Computed values

formula, space group, theory, electron-phonon resistivity at 300 K [μΩ cm]
hexagonal vanadium tin carbide V₃SnC₂, #194, DFT (r2SCAN), 40.5
rhombohedral intermetallic Hf₂Ta₃Rh, #166, DFT (r2SCAN), 21.1
rhombohedral yttrium titanium nitride YTiN₂, #166, DFT (r2SCAN), 20.9
WMo7, I4/mmm, DFT (r2SCAN), 6.4
monoclinic lutetium scandium zirconium phosphide Lu₂ScZrP₄, #10, DFT (r2SCAN), 16.0
tetragonal lutetium titanium silicide LuTiSi, #129, DFT (r2SCAN), 45.0
hexagonal zirconium titanium germanide ZrTiGe, #189, DFT (r2SCAN), 39.2
orthorhombic niobium tungsten tin phosphide NbWSnP, #44, DFT (r2SCAN), 23.1